Computed values

At the BEEF-vdW level, MnZnGa4O8 (F-43m) (remark: doubtful) shows a harmonic mean of the directional hole effective masses of 3.538 m0. At the DFT-PBEsol level, NaLa2TlSeS3 (Pm) shows a harmonic mean of the directional hole effective masses of 0.360 m0, a modulus of rigidity (Hill average) of 21.44 GPa, a Hill Young's modulus E_H of 54.86 GPa, an ω_max(Γ) of the simulation cell of 241.1 1/cm, a mixing energy relative to NaLa2TlSe4 and NaLa2TlS4 in the P2/m structure of 3.698 meV/atom and a ν_H of 0.280. At the r2SCAN+rVV10 level, Ra2ZrO4 (I4/mmm) shows a harmonic mean of the directional hole effective masses of 1.256 m0. At the r2SCAN+D3(BJ)-ATM+SOC level, Sn3PtS8 (P-3m1) shows a harmonic mean of the directional hole effective masses of 0.673 m0 and a mixing energy relative to SnS2 and PtS2 in the P-3m1 structure of -14.54 meV/atom. At the HLE17 level, ZrSnS4 (Pmc21) shows a harmonic mean of the directional hole effective masses of 1.162 m0. At the DFT-r2SCAN level, LiTa3O8 (P21/c) (remark: doubtful) shows a harmonic mean of the directional hole effective masses of 2.192 m0. At the rVV10 level, a sheet of LiTlCl4 (C2/m) (2 layers) (remark: doubtful) shows a harmonic mean of the directional hole effective masses of 7.247 m0. At the DFT-PBEsol level, CsIBrF (I4/mmm) (remark: doubtful) shows a harmonic mean of the directional hole effective masses of 1.629 m0. According to DFT-PBEsol, LuAlH4F2 (I4/mmm) (remark: doubtful) has a harmonic mean of the directional hole effective masses of 0.653 m0. According to DFT-PBEsol, Ba2Sr3Nb4O15 (P3m1) has a harmonic mean of the directional hole effective masses of 1.425 m0. According to DFT-PBEsol, orthorhombic magnesium germanium nitride has a harmonic mean of the directional hole effective masses of 0.594 m0. At the WC level, Rh4BiP3S4 (R3) shows a harmonic mean of the directional hole effective masses of 0.480 m0 and a median optical transition energy E_med of 2.883 eV. According to rMS-RPBEl, NaLiTe (P4/nmm) has a harmonic mean of the directional hole effective masses of 0.537 m0. At the MS1 level, a two-dimensional structure of ordered W0.5Mo0.5S0.5Se1.5 (P2/m) (1L) shows a harmonic mean of the directional hole effective masses of 0.493 m0. At the DFT-PBEsol level, CaZnO2 (Pnma) (remark: doubtful) shows a harmonic mean of the directional hole effective masses of 1.282 m0. At the DFT (LDA) level, In2GaAl2As5 (C2) shows a harmonic mean of the directional hole effective masses of 0.097 m0. According to r2SCAN+rVV10, Mn2GeBr6 (C2/m) (remark: doubtful: differences from other cells or methods may come from unequal k-meshes, smearings or other settings) has a harmonic mean of the directional hole effective masses of 1.129 m0. According to DFT (LDA), Ga2AlB2P5 (Cm) has a harmonic mean of the directional hole effective masses of 0.285 m0. At the DFT-r2SCAN level, ordered Bi2Mo0.5W0.5O6 (C2) shows a harmonic mean of the directional hole effective masses of 3.144 m0 and a mixing energy relative to Bi2WO6 and Bi2MoO6 in the Aea2 structure of 1.865 meV/atom. At the rVV10 level, a two-dimensional structure of ordered W0.5Mo0.5S1.5Se0.5 (C2/m) (1L) (remark: doubtful) shows a harmonic mean of the directional hole effective masses of 0.534 m0. At the DFT-HSE06 level, Mg6S4TeSe (P1) shows a harmonic mean of the directional hole effective masses of 0.684 m0 and a mixing energy relative to Mg3S2Se and Mg3S2Te in the Cm structure of 0.464 meV/atom. According to PBEsol+D3, Cu4Al2InBS8 (C2) has a harmonic mean of the directional hole effective masses of 0.728 m0. At the DFT-PBEsol level, YAgSSe (R-3m) shows a harmonic mean of the directional hole effective masses of 0.908 m0, a modulus of rigidity (Hill average) of 19.19 GPa, a Hill Young's modulus E_H of 52.80 GPa, a single-crystal elastic constant C11 of 93.69 GPa and a single-crystal elastic constant C12 of 66.81 GPa. According to DFT-r2SCAN, GeC (Cmc21) has a harmonic mean of the directional hole effective masses of 0.382 m0. At the OFR2 level, B5P2AsSb2 (Imm2) shows a harmonic mean of the directional hole effective masses of 0.238 m0. According to DFT-r2SCAN, ordered Mg0.2Zn0.8S0.8Se0.2 (Imm2) has a harmonic mean of the directional hole effective masses of 0.511 m0. At the DFT-r2SCAN level, Ba2Ca2Bi2S (Fmmm) (remark: doubtful) shows a harmonic mean of the directional hole effective masses of 0.246 m0. According to DFT-PBEsol, K2PbW2O8 (R-3m) has a harmonic mean of the directional hole effective masses of 1.121 m0. According to r2SCAN+D3(BJ), ordered Cd0.6Hg0.4Te (Imm2) has a harmonic mean of the directional hole effective masses of 0.116 m0. At the DFT-PBEsol level, BaSrCa2Bi2S (Fmm2) shows a harmonic mean of the directional hole effective masses of 0.387 m0 and a mixing energy relative to Sr2Ca2Bi2S and Ba2Ca2Bi2S in the I4/mmm structure of 1.260 meV/atom. According to GLLB-SC, Sn3S4Se2 (C2/m) has a harmonic mean of the directional hole effective masses of 0.501 m0. At the mBJ level, Sn2SiS4 (Cm) (remark: doubtful: the cells may differ in a second way, such as a distortion that only some of them made, so their differences needn't come from the stated change) shows a harmonic mean of the directional hole effective masses of 0.732 m0.